DFT results

adsorbate-free Ru (0001) facet, C atom (in C10H24N3W; bonded to 3 H and C; one of 6 alike) of reacted W(NtBu)2(NMe2)2 (split into C10H24N3W (on Ru) and C2H6N (on Ru)), coverage 0.63 × 10¹⁴ cm⁻² by r²SCAN+rVV10 (remark: other products may be lower) → d(C–H) 1.09 Å, C–C bond length 1.54 Å, vertical distance above the highest heavy atom of the adsorbate-free surface 4.6 Å
low-cristobalite SiO2 (101) facet terminated by single silanols at 4.9/nm², C atom (in C4H12N, which has no bond to the surface; bonded to 3 H and C; one of 2 alike) of reacted HNEt2 (turned into C4H12N (with H from the slab, with no bond to the surface)), coverage 0.61 × 10¹⁴ cm⁻² by r²SCAN+rVV10 (remark: other products may be lower) → d(C–H) 1.09 Å, C–C bond length 1.51 Å, vertical distance above the highest heavy atom of the adsorbate-free surface 1.7 Å